First-principles data

## AgZn (Pm3̄m), in the MnZn lattice
PBEsol results
mean nearest-neighbour (NN) spacing: 2.546 angstrom
average of the 8 shortest interatomic distances from the Ag site: 2.546 angstrom

## SnGe3 (P3m1), +0.5% biaxial strain in the (11-20) plane
LDA results
cell volume per atom: 25.2 Å³ per atom

## Sn2HfSiO8 (R3m)
PBEsol results
formation energy: -2.07 eV atom⁻¹

## Cd₈SSe₄Te₃ (P3m1)
Stillinger-Weber (force field) results
stiffness matrix element C44: 24.46 GPa

## MnCO₃ (R3̄c), external pressure of 5 GPa
MACE-MPA-0 (machine-learned potential) results
lowest optical phonon frequency at Γ (imaginary shown as negative): 136.5 cm-1

## SiGe (Cm)
PBE0@PBE results
calculated band gap Eg: 1.66 eV
expt.: Si0.5Ge0.5 (alloy, amorphous): optical gap 1.43 eV (film, hydrogenated a-Si,Ge:H, about 50 at.% Ge, magnetron sputtered, Tauc plot)

## CsNaCl₂ (R3̄m), -1.5% biaxial strain parallel to (0001)
PBE results
energy difference ΔE with respect to the unstrained lattice: 1.465 meV atom⁻¹
average in-plane stress (tensile positive): -0.387 GPa

## SnGeO₄ (P2₁/c)
HSEsol results
calculated Eg^dir: 2.367 eV

## B1 AlP
HSE06 results
calculated band gap Eg: 0.00 eV
expt.: AlP (phase not stated): band gap 2.5 eV (indirect, at low temperature)

## Lu₂InGaO₆ (P3̄m1)
HSE06 results
calculated band gap Eg: 2.79 eV

## Al₃BN₄ (P4̄3m)
PBE results
electron effective mass m*: 0.47 m₀

## fluorite-type LaH₂ (Fm3̄m)
rSCAN results
formation energy: -0.75 eV atom⁻¹
expt.: formation enthalpy -210 kJ/mol